Task: estimate the DFT-r2SCAN result for Sr2La2CoTe2O12 in R-3 (remark: doubtful).
Answer: hole mass (harmonic mean over directions) 7.719 m_e

Q: What does DFT-PBEsol give for In_Si (6-fold site) in benitoite-type BaSi4O9 (1 in 8)?
A: The reflectance at 589 nm is 5.442 %, the refractive index at 589 nm is 1.604, the extinction coefficient at 589 nm is 0.066, the refractive index at 193 nm is 2.040 and the extinction coefficient at 193 nm is 0.195.

Task: estimate the DFT-PBEsol result for Ta6Nb in No. 148.
Answer: lowest optical phonon at the zone centre (negative if imaginary) 85.66 cm⁻¹

Q: What does DFT-r2SCAN give for CaCr2Se4 in No. 10?
A: The largest spin moment on one atom is 3.091 μB.

Task: estimate the DFT-HSE06 result for neutral V_Al in ScFeAl2 in No. 123 (32-atom cell).
Answer: density of states within about 0.4 eV of the Fermi level 0.369 states/eV per atom, spin polarisation near the Fermi level 16.30 %, net spin moment of the cell 23.12 μB and largest spin moment on one atom 2.580 μB

Task: estimate the DFT-PBEsol result for Cs2Pt3Te4 in No. 69.
Answer: transverse speed of sound in a polycrystal 0.963 km/s and elastic Debye temperature 100.3 K

Q: What does DFT-PBEsol give for the (100) surface of Ir3Co in Imm2 (5.4 Å film)?
A: The net moment is 0.62 μB per atom.

Task: estimate the DFT (LDA) result for Mg2In5Bi in No. 55.
Answer: density of states within about 0.4 eV of the Fermi level 0.440 states/eV per atom

Task: estimate the DFT-HSE06 result for the (10-10) Sc4PdCu2Ga surface in No. 166 (4.0 Å film).
Answer: work function 3.25 eV

Q: What does optB86b-vdW give for Sn2Ge5 in No. 2?
A: The density of states within about 0.4 eV of the Fermi level is 0.086 states/eV per atom.

Task: estimate the DFT-HSE06 result for a (0001) thin film of CoPd (about 8 Å thick ({111} on the underlying cubic axes)) (remark: doubtful: the run may have ended in a false, metastable or unconverged electronic or spin state).
Answer: density of states within about 0.2 eV of the Fermi level 0.237 states/eV per atom, spin polarisation near the Fermi level -10.37 % and largest spin moment on one atom 2.276 μB

Q: What does r2SCAN+SOC give for Hf_Ta (next to 4 Ga, 8 Ta and 3 Zr) in ZrTa3Ga2 in No. 42 (1 in 18) (remark: doubtful: it includes the strain energy of another functional's geometry)?
A: The substitution energy is -0.47 eV.

Task: estimate the rVV10 result for AuAsTe in Pca21 (remark: without LO-TO splitting).
Answer: top optical phonon 202 cm⁻¹

Task: estimate the HSE12s result for the (11-20) CaCu2Al surface in No. 160 (8.3 Å film) (remark: doubtful: it includes the strain energy of another functional's geometry).
Answer: surface energy 1.04 J/m²

Q: What does DFT (LDA) give for neutral V_N in Al4CN2O in No. 121 (40-atom cell) (remark: doubtful)?
A: The net spin moment of the cell is 0.250 μB and the largest spin moment on one atom is 0.043 μB.

Task: estimate the DFT-PBEsol result for the (10-11) diindium tritelluride surface in No. 167 (9.2 Å film).
Answer: ionization potential 5.35 eV

Task: estimate the r2SCAN+rVV10 result for Mg substituting for Mn in MnFeAs in F-43m (1 in 8) (remark: doubtful: the run may have ended in a false, metastable or unconverged electronic or spin state).
Answer: substitution energy 4.08 eV

Q: What does BEEF-vdW give for HfZrNb2Se6Te2 in Pm?
A: The energy of formation is -0.91 eV per atom.

Task: estimate the DFT-PBEsol result for Hg_Al in SrAl2Se4 in No. 66 (1 in 16).
Answer: substitution energy 3.08 eV

Task: estimate the r2SCAN+rVV10 result for neutral V_Zr (site 1 of 2) in Zr2TiGeO8 in No. 44 (36-atom cell).
Answer: net spin moment of the cell 4 μB and largest spin moment on one atom 1.166 μB

Q: What does DFT-r2SCAN give for a freestanding sheet of NaTaBr6 in No. 12 (1 layer) (remark: doubtful: it includes the strain energy of another functional's geometry)?
A: The energy of formation is -1.36 eV per atom.

Q: What does DFT-PBEsol give for the (101) Fe4Pt5Ni4 surface in No. 87 (3.4 Å film)?
A: The net moment is 1.41 μB per atom.

Q: What does DFT-r2SCAN give for Fe substituting for Ni in YNi4In in F-43m (1 in 16)?
A: The lattice constant a is 7.012 Å, the mean distance from the doped site to its 6 nearest neighbours is 2.439 Å and the change in volume per atom is 0.979 %.

Q: What does DFT-PBEsol give for Ca2CrNbO6 in No. 14 (remark: not the ground state)?
A: The volume is 11.3 Å³ per atom.